Simulation summary

Be2SnZn2S5 in No. 44 | PET-OMat-S+D3(BJ) (machine-learned potential) (remark: doubtful: the cell is unstable against strain in DFT) | bulk modulus: 58 GPa
NaCu3TiS4 in P-43m | DFT (PBEsol) | bulk modulus: 59 GPa
TaPd2Zn in P4/mmm | MACE-MPA-0 (machine-learned potential) | bulk modulus: 165 GPa
PdAuNi2Sn8 in No. 139 | DFT (PBEsol) | bulk modulus: 91 GPa
Cs2K3ClI4 in No. 71 | DFT (PBEsol) | bulk modulus: 12 GPa
SrMgZnAl2 in No. 44 | SevenNet-l3i5 (machine-learned potential) | bulk modulus: 43 GPa
Mg2Pt in No. 15 | hybrid DFT (HSE06) | bulk modulus: 91 GPa
Ti2Nb2C3N in No. 65 | PET-MAD-S 1.6 (machine-learned potential) | bulk modulus: 245 GPa
TiIrAl3 in P3m1 | PET-MAD-S 1.6 (machine-learned potential) | bulk modulus: 120 GPa
Ti2GaC in No. 160 | DFT (PBEsol) | bulk modulus: 149 GPa
ScSbSe in P4/nmm | DFT (PBEsol) | bulk modulus: 61 GPa
Sr2PdGa3 in P-6m2 | PET-OMat-S (machine-learned potential) | bulk modulus: 39 GPa